monoclinic Ga₂O₃, point defect Sn_Ga, Ga_oct site, charge state +1, scattering by free carriers not included, isotropic average
functional: r²SCAN + T-matrix and Boltzmann transport
remark: this method missed its lab check on dopants that give free carriers; the defect's scattering is probably a little low
defect concentration giving ΔκL/κL,0 = −10% at 300 K: 1.8e+20 cm^-3

CHCCHCHC* → CHCCH* + CHC* on TaN(10-11) (ε phase, N-term.)
functional: r²SCAN+rVV10//rev-vdW-DF2
remark: not checked against measurements
reaction energy with each species adsorbed separately: -0.35 eV

Al in place of one Ni atom in the top plane of the ferromagnetic Ni(111) surface
functional: BEEF-vdW on rescaled rev-vdW-DF2 geometries
remark: the same calculation in rev-vdW-DF2 missed its lab check on pure metals
incorporation energy of Al in place of Ni with respect to crystalline Al and ferromagnetic crystalline Ni: -1.60 eV
segregation energy E_seg with respect to the same type of site at a depth of 4.0 Å (negative if this site is favoured): -0.09 eV

OH⁻-mediated Ga–O bond scission in the Ga₂O₃ model cluster GaF₂(H₂O)-OGa(OH)₂(H₂O) in water, explicit solvation by 3 extra waters, 1 molar etchant, hydrolytic mechanism
functional: LC-ωPBE-D3(BJ)/SMD//B3LYP-D4
remark: this method missed its lab check; the change with temperature is unreliable; the metal has fewer neighbors than in many solids, so may react far more easily than its film; the metal may hold too few waters; ωB97M-V's barriers on metals are below measured ones; forms with a further bridge, which can be much lower, were left out
log10 of the pseudo-first-order Eyring rate constant per bond in s⁻¹ at 80 °C and 1 mol/L etchant: 8.5

gas-phase reaction P(CH3)3 → P(CH3)2 + CH3
functional: ωB97M-V//PBE0-D3(BJ)
reaction enthalpy ΔrH at T = 298 K: 313.6 kJ/mol

the gas-phase dissociation CF3CF=CHF → CHFCFCF2 + F, parent molecule: (Z)-1,2,3,3,3-pentafluoropropene
functional: PBE0-D3(BJ)//ωB97X-D3(BJ)
remark: not checked against measurements
BDE(0 K): 4.80 eV

HCl/Ir(111), clean surface, undissociated, 0.98 molecules/nm²
functional: r²SCAN+rVV10
remark: this method missed its lab check; at best metastable, as a reacted form is lower in r2SCAN+rVV10
adsorption energy, negative when adsorption is favourable: -0.34 eV

underdense amorphous InGaZnO₄ of density 4.75 g/cm³, O atom (bonded to 1 In, 1 Ga and 1 Zn; to 2 In, 1 Ga and 1 Zn without the defect; 2.85 Å from the defect) at an O vacancy (charge +2; the missing O was bonded to 1 In, 1 Ga and 2 Zn; nearest metals Zn at 2.0 Å, Ga at 2.1 Å, Zn at 2.1 Å, In at 2.9 Å and Zn at 3.1 Å)
functional: DFT (r2SCAN)
remark: not checked against measurements; a learned potential made the glass; without the cell's charged background, about 0.2 eV higher per unit of positive charge; with the core hole its sign may differ
initial-state O 1s binding energy relative to the average for oxygen in the defect-free film: -0.29 eV
initial-state contribution to the O 1s binding energy shift, referenced to the same atom with no defect present: -0.19 eV

NH₂/NH-terminated β-Si₃N₄(0001) (6.0 NH₂ nm⁻², 6.0 NH nm⁻²), band of the antisymmetric Si-N stretch of NH bonded to two Si (mixed with the bend of NH bonded to two Si; motion of the slab's own bonds; 9 modes per cell), lateral cell size 1.5 nm²
functional: rev-vdW-DF2
remark: such values missed their lab check in r2SCAN+rVV10
intensity-weighted harmonic frequency ΣI_iω_i/ΣI_i: 931 cm-1

alpha-cristobalite SiO₂ (101) surface carrying 4.9 × 10¹⁴ single silanols/cm², band of the C-C stretch of CH2 bonded to C and Si (mixed with the C-C stretch of CH3 bonded to C; skeletal bend at Si bonded to C and three O; the higher in wavenumber of 2 such; one mode per cell) at the reacting site after the step O-H* + Si(nPr)(OMe)3 → O-Si(nPr)(OMe)2* + MeOH, lateral cell size 1.6 nm²
functional: rev-vdW-DF2
remark: such values missed their lab check in r2SCAN+rVV10; the product may have lower forms
harmonic vibrational wavenumber ν̃: 1052 cm-1

3C-SiC (F-43m), interstitial Pd
functional: DD-RSH-CAM
minimum Pd–C interatomic distance in charge state +2: 1.86 Å
minimum Pd–C interatomic distance in charge state +1: 1.96 Å
minimum Pd–C interatomic distance in charge state 0: 2.07 Å

AlN(0001) slab in which three of every four top aluminum atoms carry NH₂ and the fourth carries NH₃, reaction N-H* + Mo(NMe2)4 → N-Mo(NMe2)3* + HNMe2 (Mo(NMe2)4 = tetrakis(dimethylamido)molybdenum), 1.00 nm² periodic slab, gas held at 10 Pa
functional: transition-state theory on HSE06-D3(BJ)//r²SCAN+rVV10
remark: r2SCAN+rVV10 missed its lab check on sticking probabilities; a lower path may exist; a structure isn't fully relaxed; crowded by its periodic images; its electronic state is in doubt; the polar slab has an unscreened field
log10(k_−1/s⁻¹) for the reverse step at 250 °C: -3.2

the aqueous cleavage of the Hf-N bond of Hf(NH2)3-NHHf(NH2)3 (a cluster model of a nitrogen-rich nitride of Hf) by HF2⁻, 3 further explicit waters, etchant at 1 mol/L, an alternative to the lowest path found, a path on which the metal first binds the new group
functional: PBE0-D3(BJ)/SMD//B3LYP-D4
remark: this method missed its lab check; the metal has fewer neighbors than in many solids, so may react far more easily than its film; the metal may hold too few waters; ωB97M-V's barriers on metals are below measured ones; forms with a further bridge, which can be much lower, were left out
ΔG‡(25 °C, largest rise from reactants or any earlier minimum): 48.7 kJ/mol

Rh (Fm-3m), Si on Rh's site at the 1/2⟨110⟩ edge dislocation, Burgers vector 1/2⟨110⟩, line along ⟨112⟩, glide plane (111), one defect per 9.3 Å of line
functional: r²SCAN on PBEsol geometries
remark: this method missed its lab check in other metals
dislocation binding energy Eb (Eb > 0 means attraction): 0.60 eV

GaAs (space group F-43m) doped with Be to 1.4×10²¹ cm⁻³ (6.25% substitution of Ga), periodically repeated neutral impurity with -43m point symmetry, at the pure host's r2SCAN lattice constants
functional: DFT (r2SCAN)
remark: not checked against measurements
⟨dNN⟩ around Be: 2.301 Å
distance of Be from the ideal lattice position: 0.00 Å
mean undoped-host bond length at the substitution site: 2.454 Å

Al₂O₃/InAs(001) stack (In-terminated substrate), In atom (bonded to 2 O at 2.05 to 2.10 Å and 2 As at 2.61 to 2.62 Å; 0.7 Å into the InAs from the interface) in a stack
functional: r²SCAN ΔSCF on HSE06 geometries
remark: atoms' shifts narrowly missed their lab check; one small model of the interface
In 3d binding energy shift relative to the average inside the InAs layer: 0.10 eV

amorphous TiO2 with 4.1 OH per nm², reaction O-H* + TiCl4 → O-TiCl3* + HCl at a full inhibitor layer of acetic acid (bound by AcOH + OH* → C2H3O2* + H2O; 4.1 per nm²), less one molecule per cell,, 1.46 nm² cell
functional: r²SCAN+rVV10
remark: not checked against measurements; one patch of a glass that a learned potential made
transition-state energy referenced to the reactants at infinite separation: -0.44 eV
activation energy from the adsorbed state: 0.38 eV
inhibitor-induced shift in transition-state energy (inhibited minus uninhibited surface, each at its best site): 0.63 eV
reaction energy from the separated reactants to the adsorbed products: -0.81 eV
reaction energy from the separated reactants to the separated products: -0.49 eV

reaction Cu(hfac)2* → Cu(hfac)* + hfac* on Al-terminated θ-CuAl2(001) precovered with 15.9 Al per nm², 1.83 nm² cell, hfac: hexafluoroacetylacetonate
functional: optB88-vdW//rev-vdW-DF2
remark: the same calculation in rev-vdW-DF2 missed its lab check on clean surfaces' barriers; it may split as it lands
barrier height from the adsorbed reactant to the transition state: 0.06 eV

Si (Fd-3m, No. 227), tensile axis [100], superimposed isotropic tension held at 2 GPa, remaining stresses relaxed, with the hydrostatically expanded crystal as the stress and strain reference
functional: DFT (r2SCAN)
remark: on a coarse k-mesh that may miss the band edges
Eg at σ_max(r2SCAN): 0.00 eV

Si2N2O (Cmc21), Cu on Si's site, charge -1, spin 1, about C1 symmetry, nucleus: Cu with 1 O at 1.82 Å and 3 N at 1.87 to 1.91 Å, part of the defect and with the most spin
functional: r²SCAN on HSE06 geometries
remark: transition-metal guests' couplings missed their lab check; the orbital term is left out, and may be large
b(⁶³Cu) in A∥ = a + 2b: -35.1 MHz

gas-phase reaction GeH2(NH3) → GeH2 + NH3
functional: ωB97M(2)//PBE0-D3(BJ)
remark: not checked against measurements
reaction enthalpy for bond cleavage at 298 K: 93.1 kJ/mol

gas-phase reaction [Zr(iPr)4]2 → 2 Zr(iPr)4
functional: r²SCAN-D4//PBE0-D3(BJ)
remark: not checked against measurements; the dimer is a loose pair
enthalpy change of dissociation at 298 K: 26.4 kJ/mol

Si–Si bond scission in SiH₃-SiH₃ (Si cluster model) by aqueous HF₂⁻, 3 additional explicit water molecules, 1 M etchant, associative mechanism
functional: ωB97M-V/C-PCM//B3LYP-D4
remark: this method missed its lab check; no saddle was found, so a constrained structure stands in for it; in ωB97M-V/SMD it lies below a neighboring minimum, so is no barrier from that side
relative Gibbs energy of TS2 (Si-Si cleavage, 25 °C, separated reactants = 0): 90.0 kJ/mol

amorphous In-Zn oxide (In:Zn = 1:1), In atom (with a share of the trapped electrons; neighbours O at 2.08, 2.18, 2.33 and 2.57 Å; nearest metal Zn at 2.82 Å; 3.64 Å from the defect) at interstitial H (charge -1; as a hydroxyl; nearest metals Zn at 2.4 Å, Zn at 2.4 Å, Zn at 2.5 Å, In at 2.7 Å and In at 3.0 Å)
functional: HSE06 on r²SCAN geometries
remark: such values missed their lab check, which had only other elements; a learned potential made the glass; it may ionize in a larger cell; metals trap two of the electrons, and in HSE06 such forms are almost never as stable as charge +1
¹¹⁵In nuclear quadrupole coupling constant (C_Q): -371 MHz
quadrupolar asymmetry parameter ηQ: 0.58

clean (110) facet of Mo, full inhibitor layer of CF3COOH (bound by CF3COOH → C2OF3* + O* + ½ H2), 1.54 nm² supercell, coverage of 3.9 molecules/nm²
functional: r²SCAN+rVV10
remark: the first product reacted further
maximum pinhole diameter after loss of the most weakly bound molecule: 2.9 Å
van der Waals footprint of the molecules as a fraction of the surface area: 0.93
largest opening diameter: 1.3 Å
average height of each molecule's highest atom above the surface: 3.8 Å

isolated neutral K–As diatomic system, lowest state found, referenced to the free atoms
functional: scalar-relativistic r²SCAN
remark: not checked against measurements
interaction energy at a separation of 0.2 Å: 11522.6 eV
interaction energy at a separation of 0.25 Å: 7035.4 eV
interaction energy at a separation of 0.3 Å: 4558.5 eV
interaction energy at a separation of 0.35 Å: 3122.9 eV
interaction energy at a separation of 0.4 Å: 2242.5 eV
interaction energy at a separation of 0.45 Å: 1642.5 eV

NbC (Fm-3m)
functional: PBEsol on r²SCAN geometries
ΔHf (against diamond): -0.63 eV/atom

isolated neutral P–Sr diatomic system, lowest electronic state found, classical scattering, repulsive part of the potential, vs. center-of-mass energy
functional: scalar-relativistic PBE0
remark: not checked against measurements
transport cross section at 100 eV: 4.02 Å²
transport cross section at 300 eV: 2.34 Å²
transport cross section at 1000 eV: 1.10 Å²
transport cross section at 3000 eV: 0.521 Å²

nitrogen substituting for oxygen in amorphous indium gallium zinc oxide (In:Ga:Zn = 5:1:6), site: O, original bonds: O–In 2.14 Å, O–In 2.20 Å, O–In 2.21 Å
functional: hybrid DFT (HSE06)
remark: a learned potential made the glass; not checked against measurements, and a related check on crystals missed; a single hole may be bound too weakly; one site in one model
Ec − ε(+1/0): -0.10 eV
Ec − ε(0/−1): 0.51 eV
ε(+1/0) − Ev: 2.27 eV
ε(0/−1) − Ev: 1.66 eV

an isolated pair of neutral H and Ni atoms, lowest electronic state found
functional: scalar-relativistic r²SCAN
energy gap between the two lowest electronic configurations found at 0.125 Å: 0.73 eV
energy gap between the two lowest electronic configurations found at 0.15 Å: 0.46 eV
energy gap between the two lowest electronic configurations found at 0.2 Å: 0.07 eV
energy gap between the two lowest electronic configurations found at 0.25 Å: 0.13 eV
energy gap between the two lowest electronic configurations found at 0.3 Å: 0.26 eV
energy gap between the two lowest electronic configurations found at 0.35 Å: 0.36 eV

amorphous In-Ga-Zn oxide (In:Ga:Zn = 1:3:2), In atom (neighbours O at 2.10, 2.13, 2.19, 2.27 and 2.45 Å; H at 1.99 Å; nearest metal Ga at 3.00 Å; 1.99 Å from the defect) at an O vacancy holding one H (charge 0; as H on metal; the missing O was bonded to 1 In and 2 Ga; nearest metals Ga at 1.6 Å, Ga at 1.9 Å, In at 2.5 Å, Zn at 3.3 Å and In at 3.5 Å)
functional: DFT (r2SCAN)
remark: a learned potential made the glass; it may ionize in a larger cell; this form is never the stable one in HSE06
local s spin magnetization inside the PAW sphere: 0.026 electrons
spin-up minus spin-down p occupancy of the atom's PAW sphere: 0.029 electrons
local d spin magnetization in the PAW sphere: 0.008 electrons

bare Mo(110) versus amorphous TiO2 with 4.1 OH per nm², initial uptake of MoO2Cl2 after the inhibitor (dimethylamino)trimethylsilane (100 Pa; a full layer wherever it stays), precursor at 10 Pa
functional: transition-state theory on r²SCAN+rVV10 (no better than guessing on published processes)
remark: this method missed its lab check on sticking probabilities; first steps on ideal surfaces, not a film's selectivity; one patch of a glass that a learned potential made; this approach missed its lab check on selectivity; uptake on Mo(110) may be too high; uptake on TiO2 may be too low
log10 of the uptake rate ratio of Mo(110) to TiO₂ at 250 °C: 13.1